Formula, System, Theory, Remark, "Core-level C 1s binding-energy shift (relative to C bonded to H and 2 C in gaseous C6H6, after adding the adsorbate-free surface's work function) [eV]"
W(110) (clean surface), "C atom (bonded to H and 2 C, and to W of the surface; C-C 1.43 to 1.46 Å, C-surface W 2.52 Å; one of 3 alike) of intact adsorbed benzene, adsorbed at an areal density of 0.88/nm²", RPBE ΔSCF on r²SCAN+rVV10 geometries, not checked against measurements, -1.03